DFT results

Crystal, Symmetry, Method, Result
yttrium sulfide (YS₂), No. 14, r2SCANh, heat of formation -2.0 eV per atom
tin sulfide (Sn₅S₆), No. 12, r²SCAN, magnetic moment per atom 0.0 Bohr magnetons per atom